{"formula": "cubic Zr2Co6B", "sg": "Fm-3m, no. 225", "case": "neutral Zr_Co, 36-atom supercell, elemental reference states", "xc": "r2SCAN+rVV10", "remark": "doubtful: it includes the strain energy of another functional's geometry", "formation energy [eV]": 1.97}